Formula  Symmetry  Case  Functional  E_vac − E_CBM [eV]  observed
2H-SnS2  P-3m1, #164  two-dimensional crystal, 1L  PBEsol+D3(BJ)  5.16  SnS2 (P-3m1): electron affinity 4.24 eV
CuPt-ordered Ga2PAs  R3m  (11-20) surface, 5.9 Å film  LDA  5.09  -
BSbO4(110) slab  I41/amd, #141  t_film = 6.7 Å  PBEsol  6.59  -
WZ GaAs(10-10) slab  -  t_film = 13.7 Å  PBEsol  3.95  GaAs (F-43m): electron affinity 4.05 eV